DFT results

We ran GGA-PBEsol on ordered Ge₀.₇₅Si₀.₂₅O₂ (Cmmm) and found that its theoretical bandgap is 2.2 eV.

When Hf₂MoRu (P4/mmm) is calculated with PET-OMAD-S (machine-learned potential), the average volume per atom is 17 Å³/atom.

When SnHfO₃ (P2₁/m) is calculated with DFT-LDA, the hole conductivity effective mass (directional harmonic mean) is 1.104 m_e.

We ran GGA-PBEsol on Ta₄Pt (C2/m) and found that its electronic DOS in a window of about ±0.4 eV centered on the Fermi energy is 0.840 states/eV per atom, its Voigt–Reuss–Hill shear modulus is 77.71 GPa, its Hill-averaged Young's modulus is 209.2 GPa, its maximum zone-centre vibrational frequency of the computational cell is 186.5 1/cm, its ν (Hill average) is 0.346 and its longitudinal wave velocity of the polycrystalline aggregate is 4.284 km s⁻¹.

We ran DFT-LDA on Na₂ZrBr₆ (Fm3̄m) and found that its electron effective mass is 1.26 m_e.

We ran GFN1-xTB (tight binding) on RePd₈ (I4/mmm) and found that its Voigt–Reuss–Hill shear modulus is 32.23 GPa, its Hill-averaged Young's modulus is 89.92 GPa, its C11 is 184.0 GPa, its C12 is 115.5 GPa, its C13 is 128.9 GPa and its C33 is 169.5 GPa.

We ran DFT-LDA on SrMg₂H₆ (P3̄1m) (under biaxial strain of -0.75% in the (112̄0) plane) (remark: without LO-TO splitting) and found that its top zone-centre optical mode is 1357 1/cm.

We ran PET-OMat-S (machine-learned potential) on V₃CuAg (Cmcm) and found that its compression modulus is 147 GPa.